DFT results

Task: estimate the DFT (PBE) result for the (110) facet of C11b Cr2Al (8.4 Å thick) (remark: doubtful).
Answer: surface formation energy 2.3 J m⁻²

Task: estimate the r2SCAN+D3(BJ) result for the (10-10) facet of Zn3Si2GeN6 [P31m, no. 157] (4.7 Å thick) (remark: doubtful: it includes the strain energy of another functional's geometry).
Answer: surface formation energy 1.8 J m⁻²

Task: estimate the MACE-MPA-0 (machine-learned potential) result for the (010) facet of InSb [Pmmn, no. 59] (8.8 Å thick).
Answer: surface formation energy 0.3 J m⁻²

Q: What does revTPSS give for the (001) facet of ZnSn2O5 [Cmcm, no. 63] (10.3 Å thick) (remark: doubtful: it includes the strain energy of another functional's geometry)?
A: The surface formation energy is 1.7 J m⁻².